Within DD-PBE0, one N atom replacing one O atom in amorphous In-Ga-Zn oxide (In:Ga:Zn atomic ratio 4:1:1) (in place of an O atom that had three In neighbors at 2.07, 2.10 and 2.23 Å, Fermi level at the bottom of the conduction band, with 1/2 N$_2$ and 1/2 O$_2$ as references) (remark: a learned potential made the glass; not checked against measurements, and a related check on crystals missed; one site in one model) is found to have an E$_{form}$, charge state +1 of 4.84 eV and an E$_{form}$, charge state -1 of 4.08 eV.
Within HSE06 (relaxed in HSE06), substitutional F on the O site in amorphous In-Zn-O (In:Zn = 1:1) (at an O site originally bonded to Zn at 1.96 Å, In at 2.09 Å, In at 2.14 Å, Zn at 2.22 Å, Fermi level at the conduction band minimum, against ½F2 and ½O2) (remark: a learned potential made the glass; not checked against measurements; one site in one model; includes a lasting rearrangement of the glass) is found to have an E$_{form}$, charge state -1 of 0.92 eV.
Ta((CH3)3CNH)(NH2) adsorbed on N-terminated ε-TaN(10-11) was studied in optB88-vdW//rev-vdW-DF2 (remark: the same calculation in rev-vdW-DF2 missed its lab check), where its formation energy relative to Ta(s), CH$_4$(g), NH$_3$(g) and H$_2$(g) equals -0.33 eV.
Within HSE06, F on O's site in amorphous In-Ga oxide (In:Ga = 1:1) (at an O site originally bonded to In at 2.05 Å, In at 2.06 Å, In at 2.09 Å, Fermi level at the conduction band minimum, against ½F2 and ½O2) (remark: a learned potential made the glass; not checked against measurements; one site in one model) is found to have an E$_{form}$, charge state +1 of -0.78 eV.
interstitial C near the interfaces of SiO$_2$ on 4H-SiC(0001) and (000-1) (0.9 Å into the amorphous SiO2 from interface 1, the Si face, (0001), of 4H-SiC against SiO2, bonded to 1 C + 1 O + 1 Si at charge +2, bonded to 1 C + 2 Si at charge -2, Fermi level at the VBM of 4H-SiC, against graphite) was studied in r2SCAN (remark: one site in one model; the defect moves or rebonds away from this site; not checked against measurements), where its E$_{form}$(q = +2) equals -0.20 eV, its E$_{form}$(q = 0) equals 1.37 eV, its E$_{form}$(q = -1) equals 3.28 eV and its E$_{form}$(q = -2) equals 6.01 eV.
Within r2SCAN, F on O's site in amorphous InGaZnO4 of low density (5.53 g/cm³) (at an O site originally bonded to Ga at 1.91 Å, Zn at 2.01 Å, Zn at 2.03 Å, Zn at 2.19 Å, Fermi level at the conduction band minimum, against ½F2 and ½O2) (remark: a learned potential made the glass; not checked against measurements; one site in one model; in a larger cell the conduction band may take its electrons) is found to have an E$_{form}$, charge state -1 of 0.03 eV.
CH$_2$C(N)CO(ads) on Cu(111) was studied in r²SCAN+rVV10//rev-vdW-DF2 (remark: the same calculation in rev-vdW-DF2 missed its lab check), where its E$_{form}$ using CH$_4$, NH$_3$, H$_2$O and H$_2$ gases as references equals 6.64 eV.
an O vacancy near the interface of monoclinic HfO2(001) on amorphous SiO2 (0.6 Å into the amorphous SiO2 from interface 2, at a site bonded to 1 Hf + 1 Si, Fermi level at the VBM of monoclinic HfO2, against O2 molecules) was studied in HSE06 (remark: one site in one model; not converged with the cell's size; not checked against measurements), where its E$_{form}$(q = +2) equals -1.66 eV.
Within r2SCAN, interstitial H near the interface of Si3N4 on the polar faces of GaN (0.2 Å into the amorphous Si3N4 from interface 2, the N face, (000-1), of GaN against Si3N4, bonded to 1 N at charge +1, bonded to 1 N at charge -1, Fermi level at the VBM of GaN, against H2 molecules) (remark: one site in one model; not checked against measurements) is found to have an E$_{form}$(q = +1) of -2.63 eV.
Within HSE06, F on O's site in amorphous In-Ga-Zn oxide (In:Ga:Zn = 2:1:2) (at an O site originally bonded to Zn at 2.01 Å, In at 2.08 Å, In at 2.19 Å, In at 2.24 Å, Fermi level at the conduction band minimum, against ½F2 and ½O2) (remark: a learned potential made the glass; not checked against measurements; one site in one model) is found to have an E$_{form}$, charge state +1 of -0.56 eV.
self-trapped holes (a peroxide at charge +2) in amorphous In-Ga-Zn oxide (In:Ga:Zn = 1:4:1) (on atoms within a few Å of an O site at the top of the valence band, originally bonded to Ga at 1.83 Å, Ga at 1.84 Å, Zn at 1.96 Å, Fermi level at the conduction band minimum, against the perfect film) was studied in HISS (remark: a learned potential made the glass; not checked against measurements, and a related check on crystals missed; one site in one model), where its E$_{form}$, charge state +2 equals 4.62 eV.
Within HSE06, N on O's site in amorphous In-Ga-Zn oxide (In:Ga:Zn = 1:3:2) (mean over sites, Fermi level at the conduction band minimum, against ½N2 and ½O2) (remark: a learned potential made the glass; not checked against measurements, and a related check on crystals missed) is found to have an E$_{form}$, charge state +1 of 5.90 eV and an E$_{form}$, charge state -1 of 3.54 eV.
Within optB88-vdW//rev-vdW-DF2, SiFI2 adsorbed on Si/Ti-terminated C54-TiSi2(131) (axes a < b < c) (remark: the same calculation in rev-vdW-DF2 missed its lab check) is found to have an E$_{form}$ using HF, SiH$_4$, HI and H$_2$ gases as references of -5.20 eV.
substitutional N on the O site in amorphous Ga-Zn-O (Ga:Zn = 5:1) (in place of an O atom that had three Ga neighbors at 1.82, 1.84 and 1.95 Å, Fermi level at the bottom of the conduction band, with 1/2 N$_2$ and 1/2 O$_2$ as references) was studied in HSE06 (relaxed in HSE06) (remark: a learned potential made the glass; not checked against measurements, and a related check on crystals missed; one site in one model; may include the glass's own relaxation; includes a lasting rearrangement of the glass), where its E$_{form}$, charge state +1 equals 4.94 eV.
one F atom replacing one O atom in amorphous In-Ga-Zn oxide (In:Ga:Zn atomic ratio 10:1:1) (in place of an O atom that had three In neighbors at 2.07, 2.10 and 2.16 Å, Fermi level at the bottom of the conduction band, with 1/2 F$_2$ and 1/2 O$_2$ as references) was studied in HISS (remark: a learned potential made the glass; not checked against measurements; one site in one model), where its E$_{form}$, charge state +1 equals -1.23 eV.
Within RPBE//rev-vdW-DF2, atomic N on F-precovered Mo(110) (10.7 F/nm²) (surface cell area 1.12 nm²) (remark: the same calculation in rev-vdW-DF2 missed its lab check on clean surfaces; the layer rearranges into a higher form than its reference, and a lower one may exist; the layer has a lower arrangement that the search missed) is found to have a reaction energy of formation from gaseous NH$_3$ and gaseous H$_2$ of -0.32 eV and a weakening of adsorption relative to the clean surface (positive if weaker) of 0.26 eV.
Within HSE06, interstitial oxygen in amorphous indium zinc oxide (In:Zn = 5:1) (at a site where it rests at charge 0 as a peroxide ion, with O bonded to In at 2.26 Å, In at 2.33 Å, and O bonded to Zn at 2.06 Å, In at 2.29 Å, In at 2.36 Å, Fermi level at the conduction band minimum, against ½O2) (remark: a learned potential made the glass; not checked against measurements, and a related check on crystals missed; a single hole may be bound too weakly; one site in one model) is found to have an E$_{form}$, charge state -1 of 0.32 eV.
Within HSE06, an O vacancy near the interface of Al2O3 on Al0.25Ga0.75N(0001) (4.7 Å into the amorphous Al2O3 from interface 2, the N face, (000-1), of Al0.25Ga0.75N against Al2O3, at a site bonded to 3 Al, Fermi level at the VBM of Al0.25Ga0.75N, against O2 molecules) (remark: one site in one model; not checked against measurements) is found to have an E$_{form}$(q = +1) of 3.28 eV and an E$_{form}$(q = 0) of 6.33 eV.
oxygen vacancy near the a-HfO$_2$/a-InGa$_3$Zn$_2$O$_8$ interface (d = 0.7 Å from interface 2 into a-InGa$_3$Zn$_2$O$_8$, first shell 1 Ga / 1 Hf / 1 Zn, E$_F$ = E$_V$ (a-InGa$_3$Zn$_2$O$_8$), μ ref. O$_2$ molecule) was studied in HISS (remark: one site in one model; not converged with the cell's size; a lower structure may be missing; not checked against measurements), where its E$_{form}$(q = +2) equals -2.81 eV.
Within r²SCAN+rVV10//rev-vdW-DF2, CH2CHCH2 adsorbed on Si-terminated CoSi2(111) precovered with 16.1 Si per nm² (1.12 nm² cell) (remark: the same calculation in rev-vdW-DF2 missed its lab check on clean surfaces) is found to have a reaction energy of formation from gaseous CH$_4$ and gaseous H$_2$ of 2.06 eV and a weakening of adsorption relative to the clean surface (positive if weaker) of -0.42 eV.
Within DD-PBE0, O interstitial in 5:1:3 (In:Ga:Zn) amorphous In-Ga-Zn oxide (at a site where it rests at charge 0 as a peroxide ion, with O bonded to Ga at 1.92 Å, In at 2.46 Å, In at 2.61 Å, and O bonded to Zn at 2.11 Å, In at 2.15 Å, Fermi level at the conduction band minimum, against ½O2) (remark: a learned potential made the glass; not checked against measurements, and a related check on crystals missed; one site in one model) is found to have an E$_{form}$, charge state 0 of 1.01 eV and an E$_{form}$, charge state -2 of -1.16 eV.
Within r²SCAN+rVV10//rev-vdW-DF2, CHCO(ads) on Ru(10-15) (remark: the same calculation in rev-vdW-DF2 missed its lab check) is found to have an energy of formation from CH$_4$(g), H$_2$O(g) and H$_2$(g) of 1.94 eV.
Within optB88-vdW//rev-vdW-DF2, N(CH3)2 adsorbed on Ir(111) precovered with 9.7 F per nm² (1.03 nm² cell) (remark: the same calculation in rev-vdW-DF2 missed its lab check on clean surfaces) is found to have an energy of formation from CH$_4$(g), NH$_3$(g) and H$_2$(g) of 0.18 eV and a weakening of adsorption relative to the clean surface (positive if weaker) of -0.98 eV.
CH3N(CH)CH3 adsorbed on Ni-terminated δ-Ni2Si(100) (axes b < a < c) was studied in RPBE//rev-vdW-DF2 (remark: the same calculation in rev-vdW-DF2 missed its lab check), where its energy of formation from CH$_4$(g), NH$_3$(g) and H$_2$(g) equals 3.75 eV.
Within rev-vdW-DF2, atomic O adsorbed on Al-terminated θ-CuAl2(001) (remark: this method missed its lab check) is found to have a reaction energy of formation from gaseous H$_2$O and gaseous H$_2$ of -2.11 eV.
the SiBr adsorbate on a Mo/Si-terminated (110) slab of tetragonal MoSi$_2$ was studied in RPBE//rev-vdW-DF2 (remark: the same calculation in rev-vdW-DF2 missed its lab check; some starts fell apart, so it may be short-lived), where its energy of formation from SiH$_4$(g), HBr(g) and H$_2$(g) equals -1.03 eV.
CH adsorbate on Ru/Si-terminated RuSi(110) in the CsCl structure was studied in rev-vdW-DF2 (remark: this method missed its lab check), where its reaction energy of formation from gaseous CH$_4$ and gaseous H$_2$ equals 1.54 eV.
Within HSE06, a near-interfacial O_i defect in a heterostructure of a-Al$_2$O$_3$ on bixbyite In$_2$O$_3$(001) (1.9 Å into the amorphous Al2O3 from interface 2, bonded to 2 Al + 1 In at charge +2, bonded to 4 Al at charge -2, Fermi level at the VBM of bixbyite In2O3, against O2 molecules) (remark: one site in one model; the defect moves or rebonds away from this site; its depth differs with its charge; not checked against measurements) is found to have an E$_{form}$(q = +1) of 0.21 eV and an E$_{form}$(q = -1) of 3.82 eV.
SiH3 adsorbed on Si-terminated ZrSi2(021) (axes c < a < b) was studied in optB88-vdW//rev-vdW-DF2 (remark: the same calculation in rev-vdW-DF2 missed its lab check), where its reaction energy of formation from gaseous SiH$_4$ and gaseous H$_2$ equals -1.09 eV.
interstitial oxygen in amorphous indium zinc oxide (In:Zn = 1:3) (at a site where it rests at charge 0 as a peroxide ion, with O bonded to Zn at 2.07 Å, In at 2.28 Å, In at 2.41 Å, and O bonded to Zn at 2.05 Å, Zn at 2.10 Å, In at 2.22 Å, Fermi level at the conduction band minimum, against ½O2) was studied in r2SCAN (remark: a learned potential made the glass; not checked against measurements, and a related check on crystals missed; a single hole may be bound too weakly; one site in one model), where its E$_{form}$, charge state -1 equals 0.07 eV.
CH2CNHCH2 adsorbed on Rh(111) was studied in rev-vdW-DF2 (remark: this method missed its lab check), where its energy of formation from CH$_4$(g), NH$_3$(g) and H$_2$(g) equals 2.54 eV.
Within r²SCAN+rVV10//rev-vdW-DF2, Ti(N(CH3)2)3(NH3)Cp adsorbed on N/Ti-terminated TiN(100) (remark: the same calculation in rev-vdW-DF2 missed its lab check) is found to have a formation energy relative to Ti(s), CH$_4$(g), NH$_3$(g) and H$_2$(g) of 8.29 eV.